We ran PBEsol on a neutral vacancy on the tin sublattice (V_Sn) (next to 5 S and 1 Te) in a sheet of ordered SnS1.5Te0.5 (36-atom supercell, elemental reference states) and found that its E_f is 2.0 eV.
When Mo2TiHfN4(010) surface in C2/m (film thickness 4.3 Å) is calculated with r²SCAN, the γ_surf is 2.6 J/m².
When a platinum-on-niobium substitution (Pt_Nb) in A15 SnNb3 (sublattice concentration 1/24) is calculated with HSE06, the ΔE_sub is -1.5 eV.
We ran HSE03 on In5AgMg4(110) surface in P4/mmm (film thickness 9.1 Å) and found that its workfunction is 4.0 eV.
We ran r²SCAN on NiV2TiSi2 in R-3m and found that its atomic volume is 16 Å3/atom.
When the (010) surface of Sc4BBrCl4 in C2/m (3.6 Å film) is calculated with HSEsol, the electron affinity (EA) is 2.5 eV.
We ran mBEEF on Cu2SiS2Se(010) surface in Imm2 (film thickness 22.0 Å) and found that its theoretical direct gap Eg,dir is 0.741 eV.
When Al3Ga2N4P in R3m is calculated with mBEEF, the electronic density of states near the Fermi level (within about 0.4 eV) is 0.051 states/eV per atom.
When half-Heusler RhHfAs(110) surface (film thickness 6.4 Å) is calculated with PBEsol, the γ_surf is 1.9 J/m².
When Li2KSb in Pmmn is calculated with PBE0-1/3, the atomic volume is 27 Å3/atom.
We ran WC on WCaO4(101) surface in I4_1/a (film thickness 14.2 Å) and found that its VBM depth below vacuum is 6.1 eV.
When neutral interstitial phosphorus (P_i) in Al5In2P5As2 in R3m (supercell of 42 atoms) is calculated with HSE06, the theoretical widest gap in the density of states around EF is 0.606 eV and the theoretical highest occupied to lowest unoccupied eigenvalue gap is 0.000 eV.
We ran r2SCAN+SOC on NbTa2TiC4(100) surface in I-4m2 (film thickness 6.6 Å) and found that its electronic density of states near the Fermi level (within about 0.2 eV) is 0.306 states/eV per atom.
When Au4Mn3(110) surface in I4/mmm (film thickness 9.3 Å) is calculated with GAM (remark: not the ground state), the total magnetic moment per atom is 1.8 μB/atom.
When NiCoRu2Ge4 in Cm is calculated with PBEsol, the formation energy per atom is -0.3 eV/atom.
We ran r²SCAN on In2AgAsSe2 in I-4m2 and found that its formation energy per atom is -0.5 eV/atom.